According to HSE06 hybrid DFT, the Sr_Rb defect in O4 Rb2 W1 in C2/m, No. 12 (atomic position 4i: 0.34, 0, 0.26) has a charge-state transition level (+/0) referenced to the VBM of 5.34 eV, a charge-state transition level (+/0) under the CBM of 0.83 eV, a charge-state transition level (0/-) referenced to the VBM of 6.03 eV and a charge-state transition level (0/-) under the CBM of 0.15 eV.
At the r2SCAN+U level, F6 K2 Na1 Ni1(100) in I4/mmm, No. 139 (terminated by 2 F over K₂NaNiF₂) shows a surface relaxation Δz of the outer F atoms (relative to the slab center, outward positive) of -0.22 Å.
According to r2SCAN meta-GGA, the neutral Va_O defect in tetragonal SrTiO₃ in I4/mcm, No. 140 (4a position, fractional coordinates 0, 0, 0.25, oxygen-rich environment) has an E_f (unrelaxed) of 6.52 eV and a ΔM_net of 0.0 Bohr magnetons.
At the r2SCAN meta-GGA level, the neutral Va_Au defect in Al1 Au6 Cu2 in Fmmm, No. 69 (Wyck. 8h, x/a = 0, y/b = 0.35, z/c = 0, Au-rich chemical potentials) shows an E_f (unrelaxed) of 0.74 eV and a ΔM_net of 0.0 Bohr magnetons.
At the r2SCAN meta-GGA level, Ti4RuRh3 in P4/mmm shows an average volume per atom of 14.7 Å³ per atom.
According to r2SCAN+rVV10, the (001) surface of CH3NH3AsO2·H2O in P21 (ending in H over O) has a surface relaxation Δz of the outer H atoms (relative to the slab center, outward positive) of 0.14 Å.
According to r2SCAN with HSE06 band edges, the Va_Ag defect in Ag2 As1 O6 V1 in P1̄, No. 2 (atomic position 2i: 0.11, 0.39, 0.21) (remark: further charges may be stable) has a ZPL (e⁻ capture at q = 0) of 2.06 eV, a structural relaxation energy after a defect of charge 0 captures an electron of 0.49 eV, an average phonon energy for electron capture in charge state 0 of 60 meV, a classical electron capture barrier for charge state 0 of 1.27 eV, a luminescence band maximum for radiative capture of an electron by the defect with charge 0 of 1.57 eV and an emission bandwidth at 300 K for electron capture by a center of charge 0 of 0.44 eV.
At the r2SCAN meta-GGA level, the (001) surface of Ta5Nb4Fe in P4/mmm (ending in Ta over Nb, Ta, Nb and Ta and, on the other side, ending in Nb over Ta, Nb and Ta) shows a surface energy averaged over both terminations of 2.62 J/m² and an average isotropic surface stress (positive = tensile) of 1.6 N/m.
At the HSE06 hybrid DFT level, Ba3 O9 Sn2 Zr1(011̄1) in P3̄m1, No. 164 (terminated by Ba₃O₃ over ZrSn₂O₆, from the bulk band edges) shows an E_vac − E_CBM of 0.29 eV.
At the CCSD(T) embedded in RPA+ level, vanadium hopping between interstitial positions in O2 Sn1 (rutile, charge state +3, unpaired electrons: 2) (remark: this method missed its lab check) shows an E_mig for diffusion along [0 0 1] of 0.89 eV.
According to r2SCAN with HSE06 band edges, the Va_Ga defect in orthorhombic Sr₂ScGaO₅ (in the growth environment that most promotes this defect) (remark: further charges may be stable) has a defect formation energy ΔH_D,q (q = -3, E_F = E_V) of 8.46 eV.
According to r2SCAN+rVV10, I1 Li1 Se1 Sr1 in R3̄m, No. 166 has an ionization potential (IP) of the isolated layer of 6.93 eV, a monolayer electron affinity χ of 3.30 eV, a layer thickness z_max − z_min from atomic coordinates of 10.93 Å, a lattice strain on going from bulk to free-standing monolayer of 0.0 %, an interlayer d-spacing of the bulk of 14.37 Å and a distance of closest approach between atoms of different layers of 4.30 Å.
At the HSE06 hybrid DFT level, the Cl_O–Ge_Zr complex in monoclinic ZrO₂ shows a M_tot (q = +1) of 0 Bohr magnetons and a M_tot (q = -1) of 0 Bohr magnetons.
At the r2SCAN meta-GGA level, Co3 Ni1 Y2(011̄2) in R3̄m, No. 166 (terminated by Y over CoNi and, on the other side, terminated by 2 Co over Y) shows a surface energy averaged over both terminations of 1.76 J/m² and an average isotropic surface stress (positive = tensile) of 1.3 N/m.
According to r2SCAN+rVV10 with HSE06 band edges, the Srᵢ defect in Br6 Sr1 Th1 in Pmma, No. 51 (in the growth environment that most promotes this defect) (remark: further charges may be stable) has a defect formation energy ΔH_D,q (q = +2, E_F = E_V) of -4.91 eV and a defect formation energy ΔH_D,q (q = +1, E_F = E_V) of -1.87 eV.
At the r2SCAN+U level, perovskite YVO₃(100) in Pnma, No. 62 (terminated by 2 O over Y) shows a surface relaxation Δz of the outer O atoms (relative to the slab center, outward positive) of -0.21 Å.